a vacuum-separated ZrO₂ (001) slab containing 6 cation layers and constructed from the monoclinic structure (space group P21/c) (2×1 cell, bare, doped with 1 N for O and 1 F for O per 54 Å² cell, dopants in the outermost cation layer) was studied in LDA on r²SCAN+rVV10 geometries (remark: the same calculation in r2SCAN+rVV10 missed its lab check), where its dopant E_seg vs. mid-film position (favorable if negative) equals -0.778 eV per N.